Computed values

Q: What does RPBE on rescaled r2SCAN geometries give for the V_Ta–I complex in TaC [No. 225] (I next to 6 C, including the vacancy's formation, I taken from HI with release of H2, removed Ta referred to the pure element) (remark: not checked against measurements)?
A: The solution energy (without zero-point energy) is 10.08 eV and the solution energy (with zero-point energy from r2SCAN) is 10.11 eV.

Task: estimate the optB86b-vdW on r2SCAN geometries result for the Sb_Mo defect in Mo3Si [No. 223] (remark: not checked against measurements).
Answer: solution energy (against bulk Sb and bulk Mo) 3.51 eV

Task: estimate the RPBE on r2SCAN geometries result for an Bi atom inserted into amorphous ZrB2 (relaxed from the largest voids, mean over sites) (remark: not checked against measurements; a learned potential made the glass).
Answer: solution energy (against bulk Bi) 3.06 eV

Task: estimate the DFT (r2SCAN) result for the Sb_Ti defect in TiAl3 [No. 139] (rich limits set by the pure elements or spontaneous vacancies, ignoring other compounds) (remark: not checked against measurements).
Answer: solution energy (Ti-rich, Sb from bulk Sb) 3.86 eV and solution energy (Al-rich, Sb from bulk Sb) 2.12 eV

Task: estimate the DFT (r2SCAN) result for an extra Ir atom in amorphous TiSi2O6 (charge 0, mean over cells' lowest sites) (remark: not checked against measurements; a learned potential made the glass; the glass settled further in some cells).
Answer: solution energy (against bulk Ir) 3.41 eV and solution energy (against a free Ir atom) -3.70 eV

Task: estimate the DFT (r2SCAN) result for the V_Ni–Br complex in Ni2Si [No. 62] (the lowest of the inequivalent Ni sites, Br next to 9 Ni and 1 Si, one Si atom moved from its own site to a site of Ni, including the vacancy's formation, Br taken from Br2 gas, removed Ni referred to the pure element) (remark: not checked against measurements).
Answer: solution energy (without zero-point energy) 5.77 eV and solution energy (with zero-point energy) 5.79 eV

Task: estimate the RPBE on rescaled r2SCAN geometries result for interstitial B in Ti5Si3 [P63/mcm] (most stable site, B next to 6 Ti, B taken from B2H6 with release of H2) (remark: not checked against measurements).
Answer: solution energy (without zero-point energy) -0.86 eV and solution energy (with zero-point energy from r2SCAN) -1.19 eV

Q: What does RPBE on rescaled r2SCAN geometries give for the B_i defect in HfC [No. 225] (most stable site, B next to 3 C and 1 Hf, B taken from B2H6 with release of H2) (remark: not checked against measurements)?
A: The solution energy (without zero-point energy) is 2.93 eV and the solution energy (with zero-point energy from r2SCAN) is 2.63 eV.

Q: What does DFT (r2SCAN) give for the O_i defect in VSi2 [No. 180] (most stable site, O next to 2 Si and 2 V, O taken from H2O with release of H2) (remark: not checked against measurements)?
A: The solution energy (without zero-point energy) is 2.66 eV and the solution energy (with zero-point energy) is 2.47 eV.

Q: What does PBEsol on rescaled r2SCAN geometries give for interstitial Br in Ni2Al3 [P-3m1] (most stable site, Br taken from HBr with release of H2) (remark: not checked against measurements; the lowest interstitial has a host atom off its site, which may take a high barrier to reach)?
A: The solution energy (without zero-point energy) is 3.38 eV and the solution energy (with zero-point energy from r2SCAN) is 3.38 eV.

Q: What does PBEsol on r2SCAN geometries give for Au on Zr's site in ZrB2 [P6/mmm] (remark: not checked against measurements; may not be converged with the cell's size)?
A: The solution energy (against bulk Au and bulk Zr) is 6.61 eV.

Q: What does RPBE on r2SCAN geometries give for K on Ti's site in TiSi [Pnma] (rich limits set by the pure elements or spontaneous vacancies, ignoring other compounds) (remark: not checked against measurements)?
A: The solution energy (Ti-rich, K from bulk K) is 6.01 eV and the solution energy (Si-rich, K from bulk K) is 4.53 eV.